DFT results

Crystal & Symmetry & System & Method & Remark & Result \\
\hline
dried amorphous SiO2, with strained, exposed Si and 1.4 free OH per nm² & - & reaction SnCl4 → SnCl3* + Cl* (opening one of the surface's Si-O bonds), 1.45 nm² cell & r²SCAN+rVV10 & an unconfirmed saddle; one patch of a glass that a learned potential made; the slab has a lower form & Bader charge of the reacting Si atom at the transition state 3.31 e; Bader charge of the reacting O atom at the transition state -1.62 e; Bader charge of the reacting Sn atom at the transition state 2.13 e; Bader charge of the reacting Cl atom at the transition state -0.54 e \\
tetragonal Al21Pt8 & I4_1/a, No. 88 & - & RPBE//rev-vdW-DF2 & - & harmonic enthalpy of formation at 298 K -0.742 eV/atom \\
silicon dangling bond (three carbon neighbors) with added hydrogen near the interface between SiO2 and the (11-20) face of 4H-SiC & - & 0.8 Å on the 4H-SiC side of interface 2 & HSE06 & one site in one model; a lower structure may be missing; this method missed its lab check & passivation reaction energy (negative if exothermic) exchanging atoms with H2 molecules (Fermi level at mid-gap of 4H-SiC) -1.27 eV \\
pristine TiN(100) surface & - & reaction Si2Cl6 → SiCl3* + SiCl3* (dissociative adsorption; SiCl3 = trichlorosilyl), lateral cell area of 1.16 nm² & r²SCAN+rVV10 & - & Si-Si distance at the transition state (a bond that the reaction breaks) 3.14 Å; lower bound on the transition state's imaginary frequency 110 cm-1 \\
a-In–Ga–Zn–O with cation ratio In:Ga:Zn = 1:3:6 & - & O atom (bonded to 4 Zn; 3.51 Å from the defect) at interstitial H (charge -1; as a hydroxyl; nearest metals Zn at 2.4 Å, Zn at 2.4 Å, In at 2.6 Å, Zn at 2.7 Å and Zn at 2.7 Å) & r²SCAN & not checked against measurements; a learned potential made the glass; metals trap two of the electrons, and in HSE06 such forms are almost never as stable as charge +1; without the cell's charged background, about 0.2 eV higher per unit of positive charge; with the core hole its sign may differ & initial-state O 1s binding-energy shift (relative to its element's mean in the defect-free film) 0.02 eV; initial-state O 1s binding-energy shift (relative to the same atom without the defect) 0.07 eV \\
heavily doped InP (F-43m) with 3.12% substitution of In by Be ([Be] = 6.1×10²⁰ cm⁻³) & - & regular array of uncharged dopant atoms, r2SCAN+rVV10-optimized cell of the undoped host, spin-orbit effects omitted & r²SCAN & the same calculation in HSE06 missed its lab check & computed change in the band gap on doping (between the host-like band edges) 0.012 eV \\
wurtzite Al0.75Sc0.25N with 8.33% Zn and 8.33% Ti on the cation sublattice & - & no applied stress, one SQS realization with cell contents Al28Sc12Ti4Zn4N48 & r²SCAN+rVV10 & - & density 3.645 g/cm³; effective polar phonon frequency (perpendicular to c) 599 cm-1; effective polar phonon frequency (along c) 481 cm-1 \\
amorphous Al2SiO5 & - & reaction Si-O + NH3 → Si-NH2 + H-O of one molecule with one Si-O bond, at one 1.6 Å bond picked for a low product, with the attacked Si bonded to 4 O, and the leaving O to 1 Si and 1 Al at an angle of 156° to the bond & transition-state theory on r²SCAN+rVV10 & not checked against measurements; a learned potential made the glass; other bonds change too; the highest of 3 saddles; includes the molecule's move from another atom, where it may react more easily; rough, as the saddle's unstable mode wasn't resolved; a higher saddle may lie on the way; no tunnelling or back reaction & log10 of the prefactor in s⁻¹ (including the zero-point term, 25 °C) 12.4; log10 of the prefactor in s⁻¹ (including the zero-point term, 400 °C) 12.2; log10 of the prefactor in s⁻¹ (including the zero-point term, 900 °C) 12.0 \\
Si(100)-(2×1):H with one H on each dimer atom & - & etch step (*Si)2(*SiH)SiF + HF(g) + NH3(g) → (*Si)(*SiH)SiF2 + *SiH + NH3(g) (HF breaking the Si-Si back bond, with NH3 as the proton's relay), A = 1.18 nm² per surface cell & rev-vdW-DF2//r²SCAN+rVV10 & not checked against measurements & co-adsorption energy of both molecules before reaction (negative if bound) -0.97 eV; reaction energy (from the separated reactants to the separated products) -0.74 eV; reaction energy (from the separated reactants to the adsorbed products, before desorption) -0.98 eV; desorption energy of the gaseous product 0.25 eV \\
gas-phase reaction BH2N(C(CH3)(NCH(CH3)2))(CH(CH3)2) → BH2N(C(CH3)(NCHCH3))(CH(CH3)2) + CH3 & - & - & rev-vdW-DF2//PBE0-D3(BJ) & not checked against measurements & reaction enthalpy at 298 K 301.0 kJ/mol \\
amorphous GaZnO_x (Ga/Zn = 1/1) & - & O atom (bonded to 3 Ga; 3.09 Å from the defect) at interstitial H (charge +1; as a hydroxyl; nearest metals Ga at 2.4 Å, Ga at 2.4 Å, Ga at 2.9 Å, Ga at 3.1 Å and Ga at 3.7 Å) & r²SCAN & such values missed their lab check; a learned potential made the glass & quadrupole coupling C_Q of ¹⁷O 5.70 MHz; field-gradient asymmetry η 0.09 \\
w-Al0.67Sc0.33N:La with La at 16.7% of cation sites & - & (0001) layer biaxially strained by -3%, one quasi-random Al24Sc16La8N48 structure, one polar domain & LDA & not checked against measurements & elastic constant C11 199 GPa; elastic constant C12 130 GPa; elastic constant C13 126 GPa; elastic constant C33 231 GPa; elastic constant C44 46 GPa \\